Simulation summary

Compound; System; Theory; Remark; Dopant or impurity segregation energy, bulk Rh substitutional site as zero (negative if trapped) [eV]
In solute atom at the Σ3 (112) symmetric tilt grain boundary about [1-10] in fcc Rh; substitutional at the most open Rh site, one solute per 0.71 nm²; DFT (r2SCAN); this method missed its lab check; -0.36